1. MgSn2WO6 (#160): HSE06 net spin moment 0.00 μ_B/atom
2. Sc2InN (#194): r²SCAN+rVV10 net spin moment 0.00 μ_B/atom
3. Pb3AsSe2 (P-3m1): r2SCAN calculated Eg 0.00 eV
4. NaTl2ScBr6 (#225): r2SCAN formation energy -1.52 eV/atom
5. Rb2Cd3SnAs4 (#8): r²SCAN+rVV10 (remark: only rough, in a semimetal) ratio of the second-largest to the largest principal plasma energy 0.86
6. TlCuMnS2 (#119): HSE06 calculated Eg 2.11 eV
7. CBrCl3 (#160): rev-vdW-DF2 mean atomic volume 28.5 Å³/atom
8. LuZrGe (#129): linear response in PBEsol λe-ph 0.44
9. K2HfCl6 (#14): r2SCAN ρ 2.96 g/cm3, decomposition energy ΔEd (compound minus competing phases) -99 meV atom⁻¹, cohesive energy Ec 4.03 eV/atom
10. Li3NbOCl5 (#10): r²SCAN+rVV10 frequency of the lowest-lying optical mode 30 cm-1, frequency of the highest optical mode at the Γ point (LO–TO splitting included) 776 cm-1
11. Ga2SiF6 (Fm-3m): HSE06 calculated Eg 5.38 eV
12. AcBiO2Se (#8): HSE06 calculated Eg 2.33 eV